Computed values

TiTaSi4 (space group P2_1/m), (001)-plane biaxial strain: +1% by LDA -> volume per atom 14.3 A^3/atom